Simulation summary

Crystal; Space group; System; Method; Remark; Result; observed
orthorhombic Sn₂SiGeO₈; Pmmm; -; MACE-MPA-0 (machine-learned potential); doubtful: the cell and its end members may not have kept one structure; energy of mixing from SnGeO4 and SnSiO4 in the Pmmm structure -2.977 meV/atom; -
tetragonal CuSe; P4/nmm; isolated sheet, 1L nanosheet; rev-vdW-DF2; -; density of states within about 0.2 eV of the Fermi level 0.668 states/eV per atom; -
hexagonal InAlO₃; P6₃/mmc; neutral In vacancy, cell size N_atoms = 30; PBE+D3(BJ); -; "net spin moment of the cell 3 μB; largest spin moment on one atom 0.200 μB"; -
rhombohedral Bi₂S₃; R-3m; isolated sheet, 2 layers thick; LDA; -; cleavage energy 0.28 J/m2; -
AlN; -; sheet; rSCAN; -; ionization energy 5.62 eV; -
GaBSb2; R3m; (11-20) surface, 4.0 Å film; WC; -; ionization energy 4.91 eV; -
orthorhombic Zr₂Pt₂Si₃Ge; Pmm2; -; MACE-MPA-0 (machine-learned potential); -; volume 16.9 Å³/atom; -
orthorhombic Co₃Pd; Pmmm; (1 1 0) facet, 4.1-Å-thick slab; PBE; doubtful: it includes the strain energy of another functional's geometry; surface energy 1.92 J/m2; -
monoclinic Ti₅C₂N₃; C2/m; Pb substituting for Ti (next to 4 C and 2 N), 1/15 substitution; r2SCAN; -; density of states within about 0.4 eV of the Fermi level 0.352 states/eV per atom; -
chalcopyrite CdSnAs₂; I-42d; (1 1 0) facet, 8.6-Å-thick slab; PET-OMAD-S (machine-learned potential); -; surface energy 0.51 J/m2; -
tetragonal LiFeP; P4/nmm; (1 0 0) facet, 3.7-Å-thick slab; r2SCAN; doubtful; theoretical band gap 0.00 eV; -
monoclinic InGa₃AsPSb₂; Cm; -; SevenNet-l3i5 (machine-learned potential); -; volume 27.2 Å³/atom; -
zircon-type ThGeO₄; -; (1 0 0) facet, 10.9-Å-thick slab; PBEsol; -; surface energy 0.78 J/m2; -
monoclinic Na₂Bi₂S₃Te; Cm; -; PBE0@PBE; -; theoretical band gap 2.34 eV; -
AlH3; Pnnm; (010) surface, 11.0 Å film; SCAN; -; electron affinity 3.19 eV; -
bcc Mo; -; -; r2SCAN; -; density of states within about 0.4 eV of the Fermi level 0.610 states/eV per atom; -
rhombohedral Sn₃Si₇; R3m; As substituting for Si (site 7 of 7), 14.3% As substitution; LDA; -; density of states within about 0.4 eV of the Fermi level 0.142 states/eV per atom; -
In6As4SbP; Cm; -; HSEsol; doubtful: it includes the strain energy of another functional's geometry; energy of mixing from In3As2Sb and In3As2P in the Imm2 structure 7.928 meV/atom; -
W2S3Se; P3m1; neutral Cu interstitial, under +1% of biaxial strain in the (0001) plane, 24-atom cell, from the pure elements; MACE-MPA-0+D3(BJ) (machine-learned potential); -; formation energy 0.65 eV; -
Rb2FCl; P4/mbm; -; PBE; -; "density 3.227 g/cm³; mean distance to the nearest neighbour 2.925 Å; lattice constant a 7.786 Å; lattice constant c 3.827 Å; mean distance from Cl to its 14 nearest neighbours 3.625 Å"; -
monoclinic Hg₄S₂SeTe; Cm; (0 1 0) facet, 6.5-Å-thick slab; PBEsol; -; "mean distance to the nearest neighbour 2.550 Å; distance between the film's outermost nuclei 5.019 Å; shortest distance between two atoms 2.461 Å"; -
NbMo2S6; Cm; -; PET-OMAD-S (machine-learned potential); doubtful: it includes the strain energy of another functional's geometry; formation energy -1.04 eV/atom; -
monoclinic SrTiO₃; Pm; Bi substituting for Ti, 1/6 substitution; PBE; -; "lattice constant a 4.078 Å; lattice constant b 3.989 Å; lattice constant c 4.038 Å; mean distance from the doped site to its 6 nearest neighbours 2.178 Å; change in volume per atom 6.616 %"; -
trigonal Nb₂ZrC₃; P-3m1; O substituting for C (next to 3 Nb and 3 Zr), 16.7% O substitution; PBE; -; "lattice constant a 3.217 Å; lattice constant c 7.943 Å; mean distance from the doped site to its 6 nearest neighbours 2.399 Å; change in volume per atom 0.395 %"; -
Rh3Te4; C2/m; (001) surface, 11.8 Å film; AM05; doubtful: it includes the strain energy of another functional's geometry; surface energy 1.12 J/m2; -
W2GeSi3; Cmmm; neutral W vacancy (next to 10 Si), 24-atom cell, from the pure elements; r2SCAN; doubtful: it includes the strain energy of another functional's geometry; formation energy 3.68 eV; -
Li2SiO3; Cmc21; (110) surface, 4.6 Å film; r2SCAN; -; "mean distance to the nearest neighbour 1.667 Å; distance between the film's outermost nuclei 3.385 Å; shortest distance between two atoms 1.563 Å"; -
ferroelectric LiNbO3; R3c; -; HSE06@PBE; -; theoretical band gap 5.46 eV; optical gap = 3.78 eV (single crystal, indirect, non-reduced crystal, optical absorption)
monoclinic YCI; C2/m; isolated sheet, 1L nanosheet; optB88-vdW; -; density of states within about 0.2 eV of the Fermi level 0.307 states/eV per atom; -
cubic CoFe₂O₄; Fd-3m; -; r2SCAN; -; "density of states within about 0.4 eV of the Fermi level 0.954 states/eV per atom; spin polarisation near the Fermi level 11.15 %; largest spin moment on one atom 3.135 μB"; -
tetragonal Pb₃SnS₄; P4/mmm; neutral S vacancy (next to 5 Pb and 1 Sn), pure-element reservoirs, 32-atom supercell; PBE; -; formation energy 1.92 eV; -
monoclinic HfGe₃Si₂N₈; Pm; -; PBEsol; doubtful: it includes the strain energy of another functional's geometry; formation energy -0.78 eV/atom; -